DFT results

* V4CrMn [P4/mmm], neutral Cr-on-V antisite (next to 4 Cr, 1 Mn and 9 V), 24-atom cell, from the pure elements: mBEEF (remark: doubtful: it includes the strain energy of another functional's geometry) ΔE<sub>f</sub> 0.3 eV
* MgScAu<sub>2</sub> [#225], neutral missing Mg atom (v<sub>Mg</sub>), 64-atom supercell, referenced to the pure elements: HSE06 (remark: doubtful: it includes the strain energy of another functional's geometry) ΔE<sub>f</sub> 2.0 eV
* Ti<sub>2</sub>Al [#189], neutral Ti on the Al site (Ti<sub>Al</sub>), supercell size: 36 atoms, chemical potential limit: Al-rich: AM05 (remark: doubtful: it includes the strain energy of another functional's geometry) ΔE<sub>f</sub> 0.9 eV
* Hf<sub>4</sub>S<sub>3</sub>Se<sub>4</sub>Te [#6], neutral interstitial Li (Li<sub>i</sub>), 24-atom supercell, referenced to the pure elements: r2SCAN+D3(BJ) ΔE<sub>f</sub> -1.6 eV